{"compound": "m-hafnia", "system": "nearest-neighbor W_Hf–Si_Hf pair, charge +1, spin 1/2, about C1 symmetry, nucleus: O with 1 W at 1.99 Å and 2 Hf at 2.10 to 2.14 Å, 1.99 Å from the atom with the most spin", "method": "DD-PBE0 on HSE06 geometries", "¹⁷O Fermi contact term [MHz]": 1.89, "A_dip(¹⁷O) (A∥ = A_iso + 2A_dip) [MHz]": -5.92, "e²qQ/h for ¹⁷O [MHz]": -2.68, "atomic spin population (Voronoi partitioning) [electrons]": 0.043}
{"compound": "monoclinic zirconium dioxide", "space_group": "P2_1/c", "system": "point defect La_Zr, charge +2, spin 3/2, about C1 symmetry, nucleus: O with 3 Zr at 2.09 to 2.27 Å and 1 O at 2.31 Å, 8.04 Å from the atom with the most spin", "method": "HSE06", "remark": "a lower, rearranged state exists", "¹⁷O Fermi contact term [MHz]": -18.3, "A_dip(¹⁷O) (A∥ = A_iso + 2A_dip) [MHz]": -22.4, "e²qQ/h for ¹⁷O [MHz]": -7.01, "η": 0.22, "atomic spin population (Voronoi partitioning) [electrons]": 0.424, "spin-up minus spin-down s occupation in the atom's PAW sphere [electrons]": 0.010}
{"compound": "monoclinic gallium(III) oxide", "system": "nearest-neighbor Si_Ga–Be_Ga pair, charge +1, spin 1/2, on the Ga site with 4 O at a mean 1.84 Å and the Ga site with 4 O at a mean 1.84 Å, about Cs symmetry, nucleus: O with 1 Be at 1.60 Å and 2 Ga at 1.83 to 1.93 Å, 2.7 Å from the atom with the most spin, mean of 2 alike", "method": "r2SCAN on HSE06 geometries", "remark": "in a test radical the isotropic part was over 25% off the all-electron value", "¹⁷O Fermi contact term [MHz]": -5.66, "A_dip(¹⁷O) (A∥ = A_iso + 2A_dip) [MHz]": -7.13}
{"compound": "alpha-Al2O3", "space_group": "R-3c", "system": "Hf on Al's site next to La on Al's site, charge 0, spin 1/2, about C3 symmetry, nucleus: O with 4 Al at 1.85 to 1.99 Å, 3.49 Å from the atom with the most spin, mean of 3 alike", "method": "DD-PBE0 on HSE06 geometries", "¹⁷O Fermi contact term [MHz]": -1.39, "A_dip(¹⁷O) (A∥ = A_iso + 2A_dip) [MHz]": -0.36, "e²qQ/h for ¹⁷O [MHz]": 2.27, "atomic spin population (Voronoi partitioning) [electrons]": 0.005}
{"compound": "HZO (HfZrO4)", "space_group": "Pc", "system": "nearest-neighbor W_Hf–C_O pair, polar orthorhombic phase, Hf and Zr in alternate (001) planes, charge +1, spin 1/2, on the O site with 2 Hf and 1 Zr at a mean 2.11 Å, about C1 symmetry, nucleus: O with 1 W at 2.07 Å, 1 Hf at 2.08 Å and 1 Zr at 2.22 Å, 2.6 Å from the atom with the most spin", "method": "r2SCAN on HSE06 geometries", "remark": "this charge is never the stable one; in a test radical the isotropic part was over 25% off the all-electron value", "¹⁷O Fermi contact term [MHz]": -14.8, "A_dip(¹⁷O) (A∥ = A_iso + 2A_dip) [MHz]": -12.3}
{"compound": "alpha-quartz silicon dioxide", "system": "nearest-neighbor S_O–Ge_Si pair, charge -1, spin 1/2, about C1 symmetry, nucleus: O with 1 Si at 1.59 Å and 1 Ge at 1.84 Å, 1.84 Å from the atom with the most spin", "method": "PBEsol on HSE06 geometries", "remark": "a lower, rearranged state exists", "¹⁷O Fermi contact term [MHz]": -120, "A_dip(¹⁷O) (A∥ = A_iso + 2A_dip) [MHz]": -23.2, "e²qQ/h for ¹⁷O [MHz]": -4.33, "atomic spin population (Voronoi partitioning) [electrons]": 0.151}
{"compound": "rutile GeO2", "space_group": "P42/mnm", "system": "Y on Ge's site, charge +1, spin 1, about C2v symmetry, nucleus: O with 2 Ge at 1.82 Å and 1 Y at 2.11 Å, 2.88 Å from the atom with the most spin, mean of 2 alike", "method": "PBEsol on HSE06 geometries", "remark": "not a gapped ground state in this method", "¹⁷O Fermi contact term [MHz]": -1.08, "A_dip(¹⁷O) (A∥ = A_iso + 2A_dip) [MHz]": -1.74, "atomic spin population (Voronoi partitioning) [electrons]": 0.025}
{"compound": "rutile TiO2", "space_group": "P42/mnm", "system": "Al on Ti's site next to interstitial H, charge +1, spin 1/2, about C1 symmetry, nucleus: O with 3 Ti at 1.90 to 2.12 Å, 2.73 Å from the atom with the most spin", "method": "HSE06", "¹⁷O Fermi contact term [MHz]": -5.89, "A_dip(¹⁷O) (A∥ = A_iso + 2A_dip) [MHz]": -5.16, "atomic spin population (Voronoi partitioning) [electrons]": 0.029, "spin-up minus spin-down s occupation in the atom's PAW sphere [electrons]": 0.001, "spin-up minus spin-down p occupation in the atom's PAW sphere [electrons]": 0.026}